Computed values

| Crystal | Symmetry | System | Theory | Remark | Result |
|---|---|---|---|---|---|
| gas-phase reaction GeMe2(OH)2 → GeMe2(OH) + OH | - | - | a collision-limit estimate on PBE0-D3(BJ) | not checked against measurements | upper bound on log10(k∞/s⁻¹) at 200 °C -29.4; upper bound on log10(k∞/s⁻¹) at 300 °C -21.1; upper bound on log10(k∞/s⁻¹) at 400 °C -15.2 |
| perovskite SrTiO3 with 4 Ba for Sr in 8 formula units | - | one quasi-random cell, (001) film at +2% biaxial strain, space group Ama2, pseudocubic axes a ≤ b | DFT (PBEsol) | the same calculation in PBEsol on the r2SCAN+rVV10 structure missed its lab check; for one orientation of the dopants | optical dielectric constant along the a axis 5.61; high-frequency relative permittivity ε∞ in the b direction 5.61; high-frequency dielectric constant along c 6.14 |
| amorphous Al2O3 with 7.2 OH/nm² | - | reaction AsH3 → AsH2* + H* (with the H going to the surface's O), surface cell area 1.11 nm², p = 10 Pa | transition-state theory on ωB97M-V//r2SCAN+rVV10 | r2SCAN+rVV10 missed its lab check on sticking probabilities; a lower path may exist; one patch of a glass that a learned potential made; the product can fall back, so it assumes a further step that takes 1 s; the slab has a lower form | log10 of the site-normalised net rate (s⁻¹) at 150 °C, parallel reactions not considered -12.2; log10 of the site-normalised net rate (s⁻¹) at 250 °C, parallel reactions not considered -11.9; log10 of the site-normalised net rate (s⁻¹) at 350 °C, parallel reactions not considered -11.8; log10 of the site-normalised net rate (s⁻¹) at 450 °C, parallel reactions not considered -11.6 |
| cation–anion codoped Pca2₁ HfO2 (Al on 12.5% of cation sites, F on 6.25% of anion sites) | - | zero external stress, one Hf28Al4O60F4 SQS supercell, one domain, index 1 for the long axis and 3 for the polar axis, pointing along P relative to fluorite | r2SCAN meta-GGA | not checked against measurements; a more distorted form of the stress-free polar phase is lower; uncertain, as one strain is very soft | d33 -3.1 pm/V; d31 -14.6 pm/V; d32 -0.8 pm/V; d15 -15.7 pm/V; d24 4.1 pm/V |
| monoclinic HfO2(001) slab confined between the (001) faces of two TaN electrodes | - | Hf atom (bonded to 6 O at 2.02 to 2.64 Å and 1 N at 2.23 Å; 2.5 Å into the monoclinic HfO2(001) from the electrode's outer plane) in a stack | PBEsol ΔSCF on r2SCAN geometries | atoms' shifts narrowly missed their lab check; one small model of the interface; the stack has a lower, rebuilt form; a final state screened by an electron from the metal, up to 1 eV under the poorly screened one; the oxide's binding energies are probably too high | Hf 4f BE shift vs. HfF4(g) (solid from EF, gas from E_vac) -8.05 eV |
| a-InGaO (In:Ga = 2:1) | - | O atom (bonded to 4 In at 2.17 to 2.22 Å), quenched sample no. 2, free of defects | HSE06 on r2SCAN geometries | such values missed their lab check; a learned potential made the glass | electric quadrupole coupling constant C_Q of the O-17 nucleus 2.20 MHz |
| cyclic CCCH2CH2CH(O)CCHCH2 adsorbed on the Ir(211) surface | - | - | rev-vdW-DF2 | - | adsorbate net charge from Bader charge analysis -0.90 e; work function change upon adsorption at one adsorbate per 1.09 nm² -0.70 eV; top harmonic vibrational frequency of the adsorbed species 2958 cm-1 |
| reaction Mo(acac)* + O* → Mo(CH3C(O)CHC(CH2)O)* + OH* on Mo(111) | - | acac: acetylacetonate | RPBE//rev-vdW-DF2 | this method puts whole depositions too far uphill | reaction energy with each species adsorbed separately 0.03 eV |
| zincblende SiGe | - | boron–vacancy defect pair (BSi–VSi), an ordered alloy, charge -1, spin 1, about Cs symmetry, nucleus: Ge with 3 Si at 2.42 to 2.43 Å, 3.54 Å from the atom with the most spin, mean of 2 alike | HSE06 hybrid DFT | the isotropic part lacks core polarization | principal HFCC A(⁷³Ge), smallest in magnitude -94.9 MHz; intermediate-magnitude principal value of the ⁷³Ge hyperfine tensor -95.3 MHz; ⁷³Ge A-tensor eigenvalue of largest magnitude -117 MHz |
| amorphous multicomponent oxide with In, Ga and Zn cations in a mole ratio of 4:2:3 | - | O atom (bonded to 2 In, 1 Ga and 1 Zn at 1.90 to 2.30 Å), quenched sample no. 5, free of defects | LAK on r2SCAN geometries | such values missed their lab check; a learned potential made the glass | electric quadrupole coupling constant C_Q of the O-17 nucleus -2.22 MHz |
| NbSi2 (niobium disilicide) | P6_222 | Si substituting for Nb in an off-center position | LAK + defect scattering theory | not checked against measurements | orientationally averaged specific residual resistivity (dilute limit) 59.8 μΩ cm per at.% |
| gaseous Ru(acac)3 | - | 10 Pa in 100 Pa of N2, acac: acetylacetonate | unimolecular rate theory on ωB97M(2)//PBE0-D3(BJ) | the same calculation in ωB97M-V missed its lab check on main-group rates | log10 of an upper bound on the summed rates of all one-step unimolecular decomposition channels in s⁻¹ at 100 °C -16.7; log10 of an upper bound on the summed rates of all one-step unimolecular decomposition channels in s⁻¹ at 200 °C -9.3; log10 of an upper bound on the summed rates of all one-step unimolecular decomposition channels in s⁻¹ at 300 °C -4.5; log10 of an upper bound on the summed rates of all one-step unimolecular decomposition channels in s⁻¹ at 400 °C -1.1; temperature at which the upper bound on the total single-step unimolecular decomposition rate constant reaches 0.01 s⁻¹ 370 °C |